Simulation summary

Crystal & Symmetry & Case & Method & Near-Fermi-level density of states (DOS, window half-width ≈ 0.4 eV) [states/eV per atom] \\
\hline
YAlC & Cmcm & Ge substituting for Al, 1 in 12 & TASK & 0.158 \\